Calculated properties

DFT-PBEsol predicts that Al2ZrO5 (space group Cmcm) has a volume per atom of 11 Å³ per atom.
DFT-PBE gives the (0001) surface of C40 TaSi2 (space group P6422) (8.7 Å film) an electronic DOS in a window of about ±0.2 eV centered on the Fermi energy of 0.736 states/eV per atom.
vdW-DF-cx gives a ZrCo2Si2(100) slab (space group I4/mmm) (7.4 Å thick film) (remark: doubtful: it includes the strain energy of another functional's geometry) a surface energy per unit area of 3.1 J/m2.
DFT-PBEsol predicts that a Si atom occupying a Ga lattice site in α-GaN (dopant: Si, 12.5%) has a cell length a of 3.172 Å, a cell length c of 5.196 Å, an average distance from the dopant site to its 4 nearest neighbors of 1.794 Å and a ΔV_atom/V_atom of -0.290 %.
DFT (r2SCAN) gives a neutral O vacancy (next to 3 Sn) in Sn3SiO8 (space group Cmmm) (pure-element reservoirs, 24-atom supercell) (remark: doubtful: it includes the strain energy of another functional's geometry) a formation energy of 4.6 eV.
DFT (LDA) predicts that an O atom occupying a F lattice site (next to 1 Hg) in HgCs2F4 (space group I4/mmm) (biaxially strained by -1.5% in the ordered crystal's own (001) plane, 1 out of 20) has a cell length a of 4.469 Å, a cell length c of 14.13 Å, an avg. dopant–NN distance of 1.991 Å and a ΔV_atom/V_atom of -0.617 %.
DFT-PBE gives PbCu7AgN3 (space group Cm) (closely spaced impurity pair) (remark: doubtful: it includes the strain energy of another functional's geometry) an energy of the pair relative to the two isolated defects of -1.296 eV.
LAK gives a neutral Si vacancy in Li4Mg2SiSn (space group Cmm2) (32-atom cell) (remark: doubtful: the moment doesn't fit the electron count, so bands are partly filled on this k-mesh) a total spin magnetic moment of the cell of 0.901 Bohr magnetons and a largest local magnetic moment (spin contribution) of 0.026 Bohr magnetons.
RPBE predicts that Ag substituting for Mg in MgZn2O3 (space group P-3m1) (under +3% of biaxial strain in the (0001) plane ({111} on the underlying cubic axes), 1 in 4) (remark: doubtful: it includes the strain energy of another functional's geometry) has an energy of substitution of 6.1 eV.
r²SCAN+D3(BJ) predicts that Pt2TiS2Se4 (space group Cm) has an average electron effective mass of 0.97 mₑ.
DFT (r2SCAN) gives CSiO4 (space group I4_1md) a cell length a of 5.486 Å and a cell length c of 7.543 Å.
DFT (r2SCAN) predicts that a NbTiN2(001) slab (space group I4_1/amd) (4.3 Å thick film) has an E_vac − EF of 2.7 eV.